Calculated properties

Task: estimate the HSE06 on r2SCAN+rVV10 geometries result for Ge_Al at the 180° (21-30) domain wall in wurtzite AlN (IDB* wall with one kink per 2.5 unit cells, moving by kink propagation, q = +1, wall area per defect 82 Å²) (remark: not checked against measurements; uncorrected for its images' field, which can attract the wall).
Answer: defect–wall interaction energy, with attraction counted as positive 0.012 eV and magnitude of ΔE between the domains on either side of the wall 0.000 eV

Task: estimate the transition-state theory with Eckart tunneling on PW6B95-D3(BJ)//ωB97X-D3(BJ) result for the gas-phase reaction MoOF4 + Si(OH)(OSiH3)3 → MoO(OSi(OSiH3)3)F3 + HF (second reactant: a molecular model of a lone silanol; surface modeled: silica) (remark: not checked against measurements).
Answer: log10 of the high-pressure-limit rate constant (cm³ molecule⁻¹ s⁻¹) at 100 °C -17.5, log10 of the high-pressure-limit rate constant (cm³ molecule⁻¹ s⁻¹) at 200 °C -17.3, log10 of the high-pressure-limit rate constant (cm³ molecule⁻¹ s⁻¹) at 300 °C -17.2 and log10 of the high-pressure-limit rate constant (cm³ molecule⁻¹ s⁻¹) at 400 °C -17.0

Q: What does ωB97M-V/SMD//B3LYP-D4 give for OH⁻-induced splitting of SiF3-SnH3 (SiGeSn model cluster) at its Si–Sn bond under aqueous conditions (3 additional explicit water molecules, 1 M etchant, associative mechanism) (remark: this method missed its lab check; rough, as its top isn't a saddle)?
A: The in vacuo electronic energy contribution to the free energy of activation at 25 °C is -41.5 kJ/mol, the implicit solvation contribution to the free energy barrier at 25 °C is 21.0 kJ/mol, the ZPE correction to the activation free energy at 25 °C is 6.3 kJ/mol, the thermal enthalpy contribution to the Gibbs free energy of activation at 25 °C is 2.7 kJ/mol and the −TΔS‡ at 25 °C is 47.3 kJ/mol.

Task: estimate the DFT-HSE06 result for low-density amorphous InGaZnO4 (mass density 5.24 g/cm³) containing an H_i defect (remark: a learned potential made the glass; not checked against measurements; the RPA puts such levels lower in energy).
Answer: sample-to-sample standard deviation of the transition level ε(+1/-1) between the lowest-energy sites of the respective charge states, with only the hydride counted at q = -1 0.14 eV

Task: estimate the DFT-HSE06 result for a C vacancy near the interface of SiO2 on 4H-SiC(1-100) (5.6 Å into the 4H-SiC from interface 1, at a site bonded to 4 Si) (remark: one site in one model).
Answer: net spin polarization N↑ − N↓ in charge state -3 1 μB, d_min(Si–Si) across the vacancy, q = -3 2.56 angstrom and largest local magnetic moment by Hirshfeld analysis, on Si, charge state -3 0.20 μB

Q: What does DFT-r2SCAN give for Mo5As4 [I4/m] (r2SCAN-optimized geometry)?
A: The resistivity–mean free path product for transport along a, constant-λ approximation is 38.2 ×10⁻¹⁶ Ω m², the ρλ along the c axis at constant λ is 9.44 ×10⁻¹⁶ Ω m² and the ρλ (constant λ, from direction-averaged σ) is 18.9 ×10⁻¹⁶ Ω m².

Task: estimate the transition-state theory on optB88-vdW//r2SCAN+rVV10 result for the reaction Hf(NMe2)4 → C8H23HfN4* + H* (by C-H scission; Hf(NMe2)4 = tetrakis(dimethylamido)hafnium) at a full inhibitor layer of aniline (bound by aniline → C6H6N* + ½ H2; 1.9 per nm²), less one molecule per cell, on pristine Ru(0001) (1.57 nm² supercell, gas pressure 10 Pa) (remark: not checked against measurements; with estimated vibrations).
Answer: Arrhenius activation energy of the reaction from the adsorbed state at 250 °C 0.54 eV, decadic logarithm of the rate coefficient in s⁻¹ for reaction out of the adsorbed state at 250 °C 7.9, decadic logarithm of the reverse reaction rate constant, k in s⁻¹, at 250 °C 3.6 and log10 γ (γ = reaction probability per collision) at 250 °C 0.0

Task: estimate the ωB97M-V//ωB97X-D3(BJ) result for the gas-phase reaction HfCp2Cl2 + SiH(OSiH3)3 → Hf(Si(OSiH3)3)CpCl2 + CpH (second reactant: a molecular model of a hydride; surface modeled: silica) (remark: not checked against measurements).
Answer: enthalpy barrier at 298 K with respect to the free reactants on the singlet potential energy surface 236.1 kJ/mol